First-principles data

At the r²SCAN+rVV10 level, AlCsO$_{6}$Ti$_{2}$ (C2/c) shows an energy above competing phases of 9 meV/atom.
According to r2SCAN meta-GGA, CaCo4B4 (P42/n) has a largest atomic moment of 0.24 μB, a magnetisation of 0.11 T, a size of the spin polarisation at Fermi level of 40 % and a lead of parallel spins over the best other order of 0.7 meV per magnetic atom.
According to DFT (PBE), BLiO$_{4}$Si (I$\bar{4}$) has a density of 2.69 g/cm³ and a cohesive energy of 6.06 eV/atom.
At the r2SCAN meta-GGA level, BH$_{4}$Li (P6$_{3}$) shows a volume of 8 Å³ per atom.
According to r2SCAN meta-GGA, C$_{2}$HfZr (P4/mmm) has a magnetic moment of 0.0 μB per atom.
At the r²SCAN+rVV10 level, Cs$_{2}$F$_{6}$KMn (I4/mmm) (remark: the magnetic order is undecided) shows a magnetic moment of 0.4 μB per atom.
At the r2SCAN meta-GGA level, LaNaO$_{2}$ (C2/c) shows a volume of 16 Å³ per atom.
According to the learned potential PET-MAD, at its own relaxed structure and not DFT's, MgRu2P2 (I4/mmm) has a volume, as a learned potential alone relaxes it of 14.71 Å³ per atom, a formation energy, as a learned potential alone relaxes it of -0.723 eV per atom and an energy above rivals, as a learned potential alone relaxes it of -67 meV per atom.
According to r2SCAN meta-GGA, F$_{4}$Pd (I4/mmm) has a formation energy of -1.2 eV per atom.
According to r²SCANh, Al$_{2}$Li$_{2}$SiTe$_{6}$ (Cc) has a magnetic moment of 0.0 μB per atom.
At the r²SCAN+U+rVV10 level, Br$_{4}$CuNi (Pc) shows a calculated band gap of 0.3 eV.
According to r²SCAN+rVV10, F$_{4}$O$_{2}$Tl$_{2}$W (C2) has a shear modulus of 12 GPa and a Young's modulus of 34 GPa.